a-InGaZnO (In:Ga:Zn = 1:3:6), Zn atom (bonded to 4 O; 2.57 Å from the defect) at interstitial H (charge -1; as a hydroxyl; nearest metals Zn at 2.6 Å, Zn at 2.6 Å, Zn at 2.6 Å, Ga at 2.6 Å and Zn at 2.8 Å) / DFT-r2SCAN (remark: such values missed their lab check; a learned potential made the glass; it may ionize in a larger cell; metals trap two of the electrons, and in HSE06 such forms are almost never as stable as charge +1; includes a lasting rearrangement of the glass) / quadrupole coupling C_Q of ⁶⁷Zn: 42.7 MHz / field-gradient asymmetry η: 0.85
amorphous In-Zn oxide (In:Zn = 1:5), Zn atom (bonded to 4 O; 3.59 Å from the defect) at an O vacancy (charge 0; the missing O was bonded to 2 In and 2 Zn; nearest metals In at 1.7 Å, Zn at 1.9 Å, Zn at 2.1 Å, In at 2.9 Å and Zn at 3.2 Å) / LAK on r2SCAN geometries (remark: such values missed their lab check; a learned potential made the glass; it may ionize in a larger cell; the sign means little, as η is near 1) / quadrupole coupling C_Q of ⁶⁷Zn: -8.5 MHz
a-InGaZnO (In:Ga:Zn = 3:1:2), Zn atom (bonded to 4 O; 2.84 Å from the defect) at interstitial H (charge +1; as a hydroxyl; nearest metals Zn at 2.3 Å, Zn at 2.5 Å, Zn at 2.8 Å, Ga at 3.1 Å and Zn at 3.1 Å) / HSE06 on r2SCAN geometries (remark: such values missed their lab check; a learned potential made the glass) / quadrupole coupling C_Q of ⁶⁷Zn: 13.1 MHz
amorphous InZnO_x (In/Zn = 1/2), Zn atom (neighbours O at 1.94, 1.96 and 2.03 Å; H at 1.66 Å; nearest metal Zn at 2.95 Å; 1.66 Å from the defect) at an O vacancy holding one H (charge +1; as H on metal; the missing O was bonded to 4 Zn; nearest metals Zn at 1.8 Å, Zn at 1.8 Å, Zn at 2.0 Å, Zn at 2.4 Å and Zn at 3.1 Å) / HSE06 on r2SCAN geometries (remark: such values missed their lab check; a learned potential made the glass) / quadrupole coupling C_Q of ⁶⁷Zn: -13.9 MHz / field-gradient asymmetry η: 0.77
a-InGaZnO (In:Ga:Zn = 2:1:3), Zn atom (bonded to 5 O; 3.17 Å from the defect) at interstitial H (charge -1; as H on metal; nearest metals Ga at 1.6 Å, In at 1.9 Å, Zn at 2.7 Å, Zn at 3.0 Å and Ga at 3.2 Å) / LAK on r2SCAN geometries (remark: such values missed their lab check; a learned potential made the glass; usually not the lowest form at this charge) / quadrupole coupling C_Q of ⁶⁷Zn: 10.3 MHz
a-InGaZnO (In:Ga:Zn = 1:2:1), Zn atom (bonded to 5 O at 2.00 to 2.14 Å), quenched sample no. 6, free of defects / DFT-r2SCAN (remark: such values missed their lab check; a learned potential made the glass) / quadrupole coupling C_Q of ⁶⁷Zn: 22.4 MHz / field-gradient asymmetry η: 0.56
amorphous GaZnO_x (Ga/Zn = 1/5), Zn atom (bonded to 4 O at 1.84 to 2.09 Å), quenched sample no. 5, free of defects / DFT-r2SCAN (remark: such values missed their lab check; a learned potential made the glass) / quadrupole coupling C_Q of ⁶⁷Zn: -29.2 MHz / field-gradient asymmetry η: 0.87
amorphous In-Ga-Zn oxide (In:Ga:Zn = 2:1:1), Zn atom (bonded to 4 O at 1.94 to 2.11 Å), defect-free, quenched sample 8 / HSE06 on r2SCAN geometries (remark: such values missed their lab check; a learned potential made the glass) / quadrupole coupling C_Q of ⁶⁷Zn: 21.9 MHz
a-InGaZnO4 model prepared by cooling at 3 K/ps, Zn atom (with a share of the trapped electrons; neighbours O at 1.98, 2.06 and 2.13 Å; nearest metal Ga at 2.44 Å; 1.72 Å from the defect) at an O vacancy holding one H (charge -1; as H on metal; the missing O was bonded to 2 Ga and 2 Zn; nearest metals Ga at 1.6 Å, Zn at 1.7 Å, Zn at 2.0 Å, Ga at 2.5 Å and Zn at 3.4 Å) / DFT-r2SCAN (remark: such values missed their lab check; a learned potential made the glass; it may ionize in a larger cell; metals trap two of the electrons, and in HSE06 such forms are almost never as stable as charge +1) / quadrupole coupling C_Q of ⁶⁷Zn: 19.9 MHz / field-gradient asymmetry η: 0.09
amorphous GaZnO_x (Ga/Zn = 1/1), Zn atom (bonded to 4 O and 1 H; to 4 O without the defect; 2.19 Å from the defect) at interstitial H (charge -1; as H on metal; nearest metals Ga at 1.6 Å, Zn at 2.2 Å, Ga at 2.5 Å, Zn at 2.9 Å and Zn at 3.0 Å) / DFT-r2SCAN (remark: such values missed their lab check; a learned potential made the glass; usually not the lowest form at this charge) / quadrupole coupling C_Q of ⁶⁷Zn: -18.7 MHz / field-gradient asymmetry η: 0.14
a-InGaZnO (In:Ga:Zn = 2:3:1), Zn atom (bonded to 4 O at 1.98 to 2.03 Å), quenched sample no. 5, free of defects / DFT-r2SCAN (remark: such values missed their lab check; a learned potential made the glass; the sign means little, as η is near 1) / quadrupole coupling C_Q of ⁶⁷Zn: 13.5 MHz / field-gradient asymmetry η: 0.94
amorphous GaZnO_x (Ga/Zn = 1/2), Zn atom (bonded to 4 O at 1.89 to 2.12 Å), quenched sample no. 7, free of defects / HSE06 on r2SCAN geometries (remark: such values missed their lab check; a learned potential made the glass) / quadrupole coupling C_Q of ⁶⁷Zn: 21.5 MHz
a-InGaZnO (In:Ga:Zn = 1:4:1), Zn atom (bonded to 4 O; 4.00 Å from the defect) at interstitial H (charge -1; as H on metal; nearest metals Ga at 1.6 Å, Ga at 2.1 Å, In at 3.1 Å, Ga at 3.3 Å and Ga at 3.4 Å) / DFT-r2SCAN (remark: such values missed their lab check; a learned potential made the glass; usually not the lowest form at this charge; includes a lasting rearrangement of the glass) / quadrupole coupling C_Q of ⁶⁷Zn: 29.1 MHz / field-gradient asymmetry η: 0.39
amorphous InZnO_x (In/Zn = 1/1), Zn atom (bonded to 4 O; 3.35 Å from the defect) at an O vacancy holding one H (charge -1; as H on metal; the missing O was bonded to 1 In and 2 Zn; nearest metals Zn at 1.7 Å, Zn at 1.9 Å, In at 2.1 Å, Zn at 3.3 Å and Zn at 3.5 Å) / LAK on r2SCAN geometries (remark: such values missed their lab check; a learned potential made the glass; it may ionize in a larger cell; metals trap two of the electrons, and in HSE06 such forms are almost never as stable as charge +1) / quadrupole coupling C_Q of ⁶⁷Zn: 26.6 MHz
a-InGaZnO (In:Ga:Zn = 5:1:3), Zn atom (bonded to 5 O; 3.33 Å from the defect) at an O vacancy holding one H (charge +1; as H on metal; the missing O was bonded to 2 In and 2 Zn; nearest metals Zn at 1.8 Å, In at 2.2 Å, In at 2.2 Å, Zn at 2.9 Å and Zn at 3.5 Å) / LAK on r2SCAN geometries (remark: such values missed their lab check; a learned potential made the glass; the sign means little, as η is near 1) / quadrupole coupling C_Q of ⁶⁷Zn: 11.1 MHz
a-InGaZnO (In:Ga:Zn = 4:2:3), Zn atom (bonded to 3 O and 1 H; to 4 O without the defect; 2.13 Å from the defect) at an O vacancy with one H 2.7 Å away (charge -1; as H on metal; the missing O was bonded to 1 In, 1 Ga and 1 Zn; the metals nearest to the vacant site are Zn at 1.8 Å, In at 1.8 Å, In at 2.8 Å, In at 2.9 Å and Ga at 3.1 Å) / DFT-r2SCAN (remark: such values missed their lab check; a learned potential made the glass; metals trap two of the electrons, and in HSE06 such forms are almost never as stable as charge +1) / quadrupole coupling C_Q of ⁶⁷Zn: -46.3 MHz / field-gradient asymmetry η: 0.68
amorphous In-Ga-Zn oxide (In:Ga:Zn = 3:1:1), Zn atom (bonded to 5 O; 3.99 Å from the defect) at an O vacancy holding two H (charge +2; as one H on metal and a hydroxyl; the missing O was bonded to 1 In and 2 Ga; nearest metals Ga at 1.9 Å, Ga at 2.2 Å, In at 2.8 Å, In at 3.4 Å and In at 3.5 Å) / HSE06 on r2SCAN geometries (remark: such values missed their lab check; a learned potential made the glass) / quadrupole coupling C_Q of ⁶⁷Zn: -19.9 MHz
a-InGaZnO (In:Ga:Zn = 1:1:4), Zn atom (bonded to 4 O; 2.94 Å from the defect) at an O vacancy with one H 4.2 Å away (charge -1; as H on metal; the missing O was bonded to 4 Zn; the metals nearest to the vacant site are Zn at 1.5 Å, Zn at 1.7 Å, In at 2.1 Å, Zn at 2.7 Å and Zn at 3.3 Å) / HSE06 on r2SCAN geometries (remark: such values missed their lab check; a learned potential made the glass; it may ionize in a larger cell; metals trap two of the electrons, and in HSE06 such forms are almost never as stable as charge +1) / quadrupole coupling C_Q of ⁶⁷Zn: -15.1 MHz
a-InGaZnO (In:Ga:Zn = 2:1:2), Zn atom (bonded to 4 O at 1.93 to 2.03 Å) (the higher in coupling of 2 such), quenched sample no. 6, free of defects / DFT-r2SCAN (remark: such values missed their lab check; a learned potential made the glass) / quadrupole coupling C_Q of ⁶⁷Zn: 18.5 MHz / field-gradient asymmetry η: 0.52
amorphous In-Ga-Zn oxide (In:Ga:Zn = 1:1:2), Zn atom (bonded to 4 O; 2.52 Å from the defect) at interstitial H (charge -1; as a hydroxyl; nearest metals Zn at 2.5 Å, Ga at 2.5 Å, Zn at 2.6 Å, Ga at 2.7 Å and Zn at 2.8 Å) / HSE06 on r2SCAN geometries (remark: such values missed their lab check; a learned potential made the glass; metals trap two of the electrons, and in HSE06 such forms are almost never as stable as charge +1; includes a lasting rearrangement of the glass) / quadrupole coupling C_Q of ⁶⁷Zn: 12.5 MHz
amorphous Ga-Zn oxide (Ga:Zn = 5:1), Zn atom (bonded to 4 O at 1.91 to 2.11 Å), defect-free, quenched sample 7 / DFT-r2SCAN (remark: such values missed their lab check; a learned potential made the glass) / quadrupole coupling C_Q of ⁶⁷Zn: -25.8 MHz / field-gradient asymmetry η: 0.78
amorphous Ga-Zn oxide (Ga:Zn = 2:1), Zn atom (bonded to 5 O; 3.50 Å from the defect) at interstitial H (charge -1; as H on metal; nearest metals Ga at 1.7 Å, Zn at 1.8 Å, Ga at 2.2 Å, Zn at 3.0 Å and Ga at 3.1 Å) / DFT-r2SCAN (remark: such values missed their lab check; a learned potential made the glass; usually not the lowest form at this charge) / quadrupole coupling C_Q of ⁶⁷Zn: 23.0 MHz / field-gradient asymmetry η: 0.81
amorphous InZnO_x (In/Zn = 1/3), Zn atom (bonded to 4 O; to 3 O without the defect; 3.92 Å from the defect) at interstitial H (charge +1; as a hydroxyl; nearest metals Zn at 2.4 Å, Zn at 2.5 Å, In at 2.6 Å, In at 2.9 Å and Zn at 2.9 Å) / LAK on r2SCAN geometries (remark: such values missed their lab check; a learned potential made the glass; includes a lasting rearrangement of the glass) / quadrupole coupling C_Q of ⁶⁷Zn: 30.9 MHz
a-InGaZnO (In:Ga:Zn = 3:2:1), Zn atom (bonded to 5 O at 1.92 to 2.32 Å), quenched sample no. 4, free of defects / DFT-r2SCAN (remark: such values missed their lab check; a learned potential made the glass) / quadrupole coupling C_Q of ⁶⁷Zn: -11.2 MHz / field-gradient asymmetry η: 0.82
a-InGaZnO (In:Ga:Zn = 5:1:6), Zn atom (bonded to 3 O; to 4 O without the defect; 1.67 Å from the defect) at an O vacancy with one H 2.7 Å away (charge -1; as H on metal; the missing O was bonded to 1 In, 1 Ga and 1 Zn; the metals nearest to the vacant site are Ga at 1.6 Å, Zn at 1.7 Å, In at 2.3 Å, Zn at 3.2 Å and Zn at 3.7 Å) / DFT-r2SCAN (remark: such values missed their lab check; a learned potential made the glass; it may ionize in a larger cell; metals trap two of the electrons, and in HSE06 such forms are almost never as stable as charge +1) / quadrupole coupling C_Q of ⁶⁷Zn: 10.4 MHz / field-gradient asymmetry η: 0.77
a-InGaZnO (In:Ga:Zn = 10:1:1), Zn atom (bonded to 4 O at 1.89 to 1.99 Å), quenched sample no. 7, free of defects / DFT-r2SCAN (remark: such values missed their lab check; a learned potential made the glass) / quadrupole coupling C_Q of ⁶⁷Zn: 30.3 MHz / field-gradient asymmetry η: 0.60